First-principles data

Within r2SCAN+rVV10, ZrMoO₅ (space group P2₁/c) is found to have an E_form of -2.76 eV/atom.
Within DFT (r2SCAN), TaAu₂ (space group I4/mmm) is found to have an E_form of -0.10 eV/atom.
Within DFT (r2SCAN), Ca6TiO8 (space group Fm-3m) (no spin) is found to have an E_form of -3.28 eV/atom.
Gd₃O₄ (space group P-3m1) was studied in DFT (r2SCAN), where its E_form equals -3.51 eV/atom.
Within DFT (r2SCAN), LuOsPd (space group P1) is found to have an E_form of -0.54 eV/atom.
ordered ZnZr₀.₅Ti₀.₅Te₃ (space group Pm) was studied in r2SCAN+rVV10, where its E_form equals -0.75 eV/atom.
Within r2SCAN+rVV10, chromium tetraphosphide (CrP₄) (space group P2₁/c) is found to have an E_form of -0.29 eV/atom.
Within DFT (r2SCAN), ordered Mg₀.₅Zn₂.₅Ir (space group Amm2) is found to have an E_form of -0.25 eV/atom.
Within r2SCAN+rVV10, Mn₂Au₃Sb₃ (space group P-1) is found to have an E_form of -0.16 eV/atom.
LaMnAlO₄ (space group P2₁/c) was studied in r2SCAN+U, where its E_form equals -3.13 eV/atom.
Within r2SCAN+U, MgCoPdO₃ (space group P2/m) (no spin) is found to have an E_form of -1.65 eV/atom.
Within DFT (r2SCAN), FeCuC (space group P-1) is found to have an E_form of 0.08 eV/atom.